Simulation summary

According to v2-sregTM, Hf2VSe4Te2 (space group C2/m) (6 GPa) has a N(E) within ~0.2 eV of EF of 0.359 states/eV per atom, a spin polarization near the Fermi level of 51.52 % and a largest atomic spin magnetic moment of 1.462 μB.